Simulation summary

When ZrNi$_{4}$Cu (#216) is calculated with r2SCAN, the density is 8.73 g/cm3, the decomposition energy (negative if stable) is -38 meV atom⁻¹, the cohesive energy per atom is 5.04 eV per atom and the D(E$_{F}$) is 0.59 per eV per atom.